DFT results

Sr2LuBiO6 (space group P21/c), substitutional Y impurity at the Lu site, 1 in 4; r2SCAN+D3(BJ); ΔE_sub: 0.05 eV
BaTeO4 (barium tellurate) (space group P21/c), substitutional Se impurity at the O site (site 3 of 4), 1 in 32; DFT-HSE06; ΔE_sub: 3.18 eV
δ-Pd2Al3, substitutional As impurity at the Al site (11-fold site), 1 in 27; optB86b-vdW (remark: doubtful: it includes the strain energy of another functional's geometry); ΔE_sub: 1.22 eV
PtIn6 (space group P4/mmm), substitutional Co impurity at the Pt site, 1 in 4; DFT-PBEsol; ΔE_sub: 1.44 eV
Zr5CoSb3 (space group P63/mcm), substitutional Ir impurity at the Co site, 1 in 4; DFT-HSE06; ΔE_sub: -1.42 eV
ScZr3Sn2 (space group P-4m2), substitutional Sb impurity at the Sn site, 1 in 8; DFT (LDA) (remark: doubtful: it includes the strain energy of another functional's geometry); ΔE_sub: -0.62 eV
CuIn2AsS2 (space group I-4m2), P substituting for S, 1 in 10; DFT-PBEsol; ΔE_sub: 1.21 eV
ScAgV2O7 (space group C2), Nb substituting for V, 1 in 6; DFT-PBEsol; ΔE_sub: -0.61 eV
RhAl3 (space group P42/mnm), substitutional Fe impurity at the Rh site, 1 in 8; DFT-r2SCAN; ΔE_sub: 1.72 eV
AlSiP (space group P3m1), Hg substituting for Al (next to 3 P and 1 Si), 1 in 18; PET-OMat-S (machine-learned potential); ΔE_sub: 1.81 eV
Cr3Si-type V3Pt, substitutional Fe impurity at the Pt site, 1 in 8; DFT-r2SCAN; ΔE_sub: 1.46 eV
wolframite-type scandium orthotantalate (space group P2/c), substitutional Zn impurity at the Sc site, 1 in 4; DFT-PBEsol; ΔE_sub: 7.77 eV
LaSbP2 (space group Cm), substitutional Sr impurity at the La site, 1 in 9; PET-OMat-S+D3(BJ) (machine-learned potential); ΔE_sub: 1.33 eV
Cr (space group Pm-3n), Zr substituting for Cr (12-fold site), 1 in 32; PET-MAD-S 1.6 (machine-learned potential); ΔE_sub: 1.77 eV
Si3Ge2Sn (space group Cm), substitutional Mg impurity at the Sn site (next to 4 Ge), 1 in 6; DFT-HSE06 (remark: doubtful: it includes the strain energy of another functional's geometry); ΔE_sub: 1.22 eV
YScIn6 (space group P4/mmm), substitutional Cd impurity at the In site (next to 8 In and 4 Y), 1 in 24; r2SCAN+rVV10; ΔE_sub: 0.14 eV
Ta4Mo3 (space group I4/mmm), substitutional Zr impurity at the Ta site (14-fold site), 1 in 20; DFT-PBEsol; ΔE_sub: 0.63 eV
Mg3CdZn2S6 (space group R3m), substitutional O impurity at the S site (site 5 of 6), 1 in 18; DFT-r2SCAN; ΔE_sub: -0.92 eV
CsCrI3 (space group Pbcn), Se substituting for I (site 1 of 2), 1 in 24; PET-OMat-S (machine-learned potential) (remark: doubtful: a reported test of magnetic order or of stability may not show what is said of it); ΔE_sub: 0.34 eV
Ta3Ru (space group Pm-3n), substitutional Pd impurity at the Ru site, 1 in 8; MACE-MPA-0 (machine-learned potential); ΔE_sub: 0.07 eV
HfV2O7 (space group Pa-3), Zr substituting for Hf, 1 in 4; r2SCAN+D3(BJ)-ATM; ΔE_sub: 0.24 eV
Ti2Pt9Ge (space group P4/mmm), Cu substituting for Pt (site 1 of 4), 1 in 18; MACE-MPA-0 (machine-learned potential); ΔE_sub: 0.23 eV
ordered Ge2.5Si4.5C (space group Pm), substitutional In impurity at the Si site (site 4 of 9), 1 in 18; DFT-HSE06 (remark: doubtful: it includes the strain energy of another functional's geometry); ΔE_sub: 1.53 eV
Au2AgSn (space group P4/mmm), substitutional Pd impurity at the Ag site, 1 in 8; AM05 (remark: doubtful: it includes the strain energy of another functional's geometry); ΔE_sub: -0.47 eV
InAl5Sb6 (space group Pm), Ge substituting for Sb (site 6 of 6), 1 in 12; r2SCAN+rVV10 (remark: doubtful: it includes the strain energy of another functional's geometry); ΔE_sub: 1.02 eV
SnPtS2Te2 (space group P3m1), substitutional Br impurity at the S site (site 1 of 2), 1 in 8; r2SCAN+D3(BJ); ΔE_sub: -0.02 eV
rocksalt tantalum(IV) carbide (space group Fm-3m), substitutional Na impurity at the Ta site, 1 in 27; DFT-r2SCAN (remark: doubtful); ΔE_sub: 2.69 eV
TiTaSn4 (space group I4/mcm), substitutional vanadium impurity at the Ta site, 1 in 4; DFT-PBEsol; ΔE_sub: -0.09 eV
MnCo2Al (space group Fm-3m), Ir substituting for Co, 1 in 16; DFT (LDA) (remark: doubtful: it includes the strain energy of another functional's geometry); ΔE_sub: -0.21 eV
Zr3Fe (space group P4/mmm), Co substituting for Fe, 1 in 8; DFT-PBEsol; ΔE_sub: -0.28 eV
Sc4PtZn2Ga (space group R-3m), substitutional Lu impurity at the Sc site (8-fold site), 1 in 16; r2SCAN+SOC (remark: doubtful: it includes the strain energy of another functional's geometry); ΔE_sub: 0.14 eV
BSF (space group P21/m), substitutional Se impurity at the S site, 1 in 16; HSE06+D3(BJ) (remark: doubtful: it includes the strain energy of another functional's geometry); ΔE_sub: 0.76 eV